First-principles data

formula & case & functional & remark & m*_opt along a (rigid-band model of the undoped host at the same electron density) [m₀] & conductivity effective mass along b for the undoped host with rigid bands filled to the same electron concentration [m₀] & optical effective mass perpendicular to the ab plane of the undoped host in the rigid-band approximation at the same electron concentration [m₀] \\
\hline
β-Ga2O3 (C2/m) with F on 1.11% of the O sites (6.3×10²⁰ cm⁻³) & periodic array of neutral dopants, site beside 3 Ga (1 of them tetrahedral), at the undoped r2SCAN lattice, site symmetry m, no spin-orbit coupling & r2SCAN & the same calculation in HSE06 missed its lab check; another form is close in energy, and other methods may prefer it & 0.398 & 0.391 & 0.382 \\